Calculations on TiMoCN (space group P3m1) with DFT (LDA) yield a density of states within about 0.2 eV of the Fermi energy of 0.886 states/eV per atom and a mean Fermi speed of 2.594 10⁵ m/s.

Calculations on rhombohedral InAlNSb (space group R3m, no. 160) (+4.5% shear deformation between [0001] and [1-100]) with DFT (PBE) yield a density of states within about 0.2 eV of the Fermi energy of 0.246 states/eV per atom, an E_strained − E_unstrained of 3.041 meV/atom and a shear component of the stress tensor of 0.966 GPa.